W (110), bare, reaction AlEt3 → AlEt2* + Et* (AlEt3 = triethylaluminium) at a full inhibitor layer of butanethiol (bound by BuSH → C4H9S* + ½ H2; 6.1 per nm²), 10 Pa gas pressure, 1.48 nm² cell | transition-state theory on rev-vdW-DF2//r2SCAN+rVV10 (remark: not checked against measurements; from a constrained structure, not a true saddle; with estimated vibrations) | log10 of the first-order rate constant for reaction of the adsorbed species, in s⁻¹, at 250 °C: -37.9
amorphous HfO2 with 6.7 OH/nm², reaction O-[C4H12NSi]* + Hf(OiPr)4 → O-Hf(OiPr)3* + [C4H12NSi]OiPr (Hf(OiPr)4 = tetraisopropoxohafnium) at a full inhibitor layer of bis(dimethylamino)dimethylsilane (bound by SiMe2(NMe2)2 + H* → SiC4H12N* + C2H7N; 1.7 per nm²), 10 Pa gas pressure, 1.19 nm² cell | transition-state theory on HSE06-D3(BJ)//r2SCAN+rVV10 (remark: not checked against measurements; crowded by its periodic images; one patch of a glass that a learned potential made; with estimated vibrations) | log10 of the first-order rate constant for reaction of the adsorbed species, in s⁻¹, at 250 °C: -9.6
amorphous MoO3 with an OH density of 4.1 nm⁻², as a model of native Mo oxide, reaction C6H11* + H2O → C6H12O + H* at a full inhibitor layer of 3-hexyne (bound by hexyne + H* → C6H11*; 2.7 per nm²), 10 Pa gas pressure, 1.46 nm² cell | transition-state theory on optB88-vdW//r2SCAN+rVV10 (remark: r2SCAN+rVV10 missed its lab check on layers' densities and losses; a higher saddle may lie on the way; an unconfirmed saddle; one patch of a glass that a learned potential made; with estimated vibrations) | log10 of the first-order rate constant for reaction of the adsorbed species, in s⁻¹, at 250 °C: -3.5
amorphous Al2O3 with 7.2 OH/nm², reaction SiPh(OMe)3 → SiPh(OMe)2* + OMe* (with one of the surface's OH pulled off it and onto the Si, so that the unit has no bond to the surface; SiPh(OMe)3 = trimethoxy(phenyl)silane), 10 Pa gas pressure, 2.22 nm² cell | transition-state theory on optB88-vdW//r2SCAN+rVV10 (remark: r2SCAN+rVV10 missed its lab check on sticking probabilities; a higher saddle may lie on the way; one patch of a glass that a learned potential made; the slab has a lower form; with estimated vibrations) | log10 of the first-order rate constant for reaction of the adsorbed species, in s⁻¹, at 250 °C: 1.2
Cu (111), bare, reaction CoCp(CO)2 → Co(C5H5)(CO)* + CO* (CoCp(CO)2 = dicarbonyl(cyclopentadienyl)cobalt) at a full inhibitor layer of aniline (bound by aniline → C6H6N* + ½ H2; 5.4 per nm²), 10 Pa gas pressure, 1.48 nm² cell | transition-state theory on optB88-vdW//r2SCAN+rVV10 (remark: not checked against measurements; a surface atom is drawn up, over an unknown barrier; from a constrained structure, not a true saddle; with estimated vibrations) | log10 of the first-order rate constant for reaction of the adsorbed species, in s⁻¹, at 250 °C: -16.7
wurtzite-type CoO(0001) surface with a bridging OH coverage of 5.7 nm⁻² (model of the native oxide of Co), reaction C3H9Si* + H2O → C3H10OSi + H* at a full inhibitor layer of (dimethylamino)trimethylsilane (bound by SiMe3(NMe2) + H* → SiC3H9* + C2H7N; 2.8 per nm²), 10 Pa gas pressure, 1.40 nm² cell | transition-state theory on optB88-vdW//r2SCAN+rVV10 (remark: r2SCAN+rVV10 missed its lab check on layers' densities and losses; a higher saddle may lie on the way; a lower path may exist; includes a rearrangement of the surface; the saddle covers only part of the step; this method nearly closes the oxide's gap; with estimated vibrations) | log10 of the first-order rate constant for reaction of the adsorbed species, in s⁻¹, at 250 °C: 0.4
(2×1)-reconstructed Si(100) with each dimer capped by one NH2 and one H (NH2 groups all on the same side of the row), reaction [C4H9S]* + MoCl5 → Cl* + [C4H9S]MoCl4 at a full inhibitor layer of butanethiol (bound by BuSH + NH2* → C4H9S* + NH3; 3.4 per nm²), 10 Pa gas pressure, 1.18 nm² cell | transition-state theory on HSE06-D3(BJ)//r2SCAN+rVV10 (remark: not checked against measurements; its electronic state is in doubt; with estimated vibrations) | log10 of the first-order rate constant for reaction of the adsorbed species, in s⁻¹, at 400 °C: 3.1
clean TiN (100) facet, reaction [C5H4N]* + Mo(CO)6 → [C5H4N]Mo(CO)5* + CO at a full inhibitor layer of pyridine (bound by pyridine → C5H4N* + ½ H2; 4.5 per nm²), less one molecule per cell,, 10 Pa gas pressure, 1.78 nm² cell | transition-state theory on optB88-vdW//r2SCAN+rVV10 (remark: not checked against measurements; from a constrained structure, not a true saddle; its electronic state is in doubt; with estimated vibrations) | log10 of the first-order rate constant for reaction of the adsorbed species, in s⁻¹, at 250 °C: -29.2